First-principles data

## KNaAl2Te4 (space group I422)
r²SCAN+rVV10 results
ε_s: 15.8

## Ba2HfSe4 (space group I4/mmm, tetragonal)
r²SCAN+rVV10 results
ε_s: 34.9

## Pb2HgO2Br2 (space group C2/m, monoclinic)
r²SCAN+rVV10 results
ε_s: 22.3

## PbGa2SiS6 (space group P1, triclinic)
r²SCAN+rVV10 results
ε_s: 19.6

## Li3LuF6 (space group C2/m)
r²SCAN+rVV10 results
ε_s: 7.7

## BaBeSiO4 (space group Cm, monoclinic)
r²SCAN results
ε_s: 9.1

## TlCuThTeSe2 (space group Cmcm, orthorhombic)
r²SCAN+rVV10 results
ε_s: 17.8

## Ca2CdP2 (space group Cmc21, orthorhombic)
r²SCAN results
ε_s: 16.4

## MgAl2Se4 (space group Fd-3m)
r²SCAN+rVV10 results
ε_s: 10.9

## Th2(CN2)N2 (space group Immm, orthorhombic)
r²SCAN results
ε_s: 14.1

## KAlTe2 (space group I4/mcm, tetragonal)
r²SCAN+rVV10 results
ε_s: 8.6

## LaTiTaO6 (space group Cm)
r²SCAN+rVV10 results
ε_s: 22.1
measured: LaTiTaO6 (phase not stated): static permittivity 24.4 (ceramic, microwave frequency)

## Ba2BiNbO6 (space group R-3)
r²SCAN+rVV10 results
ε_s: 191.3

## Na3BO3 (space group Imm2, orthorhombic)
PBEsol results
ε_s: 7.0

## ZrNbO3(PO4) (space group P-3, trigonal)
r²SCAN results
ε_s: 8.6

## ReSbO6 (space group R-3, rhombohedral)
r²SCAN results
ε_s: 31.5

## GePS (space group Cmcm, orthorhombic)
r²SCAN results
ε_s: 9.5

## LiMgPO4 (space group Pna21, orthorhombic)
r²SCAN+rVV10 results
ε_s: 4.8
measured: LiMgPO4 (Pnma): static permittivity 6.4 (ceramic, sintered at 950 °C)

## monoclinic Ba2BiSbO6
r²SCAN results
ε_s: 30.0

## ZnC2N3 (space group C2/m, monoclinic)
r²SCAN+rVV10 results
ε_s: 4.5

## RbPt2S3 (space group R-3m, rhombohedral)
r²SCAN results
ε_s: 10.1

## Zn2(NO3)Cl3 (space group C2, monoclinic)
r²SCAN+rVV10 results
ε_s: 5.3

## KSnSb (space group P63mc)
r²SCAN+rVV10 results
ε_s: 11.9

## LiNbWO6 (space group R3, rhombohedral)
HSE06 results
ε_s: 36.2

## BaNbO2N (space group Pmc21, orthorhombic)
r²SCAN+rVV10 results
ε_s: 36.1

## Na3TeF (space group P63/mmc, hexagonal)
r²SCAN results
ε_s: 9.7

## Li2Ge2O5 (space group Ccc2, orthorhombic)
r²SCAN results
ε_s: 5.8

## HfTi2S6 (space group R-3, rhombohedral)
r²SCAN results
ε_s: 70.5

## BeO (space group P42/mnm)
r²SCAN results
ε_s: 6.8
measured: BeO (P63mc): static permittivity 6.5 (ceramic, at 1 MHz)

## beta-K2Te2
r²SCAN+rVV10 results
ε_s: 6.8

## SrLa4Ti4O15 (space group P3c1, trigonal)
r²SCAN results
ε_s: 60.6
measured: SrLa4Ti4O15 (phase not stated): static permittivity 43.7 (ceramic, at microwave frequencies)

## Na4Sn3O8 (space group P4132, cubic)
r²SCAN results
ε_s: 8.5